Formula	Symmetry	Case	Method	Substitution energy [eV]
rock-salt ScS	Fm-3m	Gd substituting for Sc, 1 in 16	PBEsol	-0.16